DFT results

Calculations on the reaction O-H* + (O)2BCl* → (O)3B* + HCl (later ligand exchange; following O-H* + BCl3 → O-BCl2* + HCl and then O-H* + O-BCl2* → (O)2BCl* + HCl; the grafted B is bonded to two O and one OH of the surface) on (0001)-oriented α-Al2O3 with a hydroxylated surface, 15.3 bridge-bonded OH per nm² (surface supercell of 1.37 nm²) with r²SCAN+rVV10 yield a Bader charge of the reacting O atom at the transition state of -1.56 e, a Bader charge of the reacting H atom at the transition state of 0.62 e, a Bader charge of the reacting B atom at the transition state of 2.40 e and a Bader charge of the reacting Cl atom at the transition state of -0.75 e.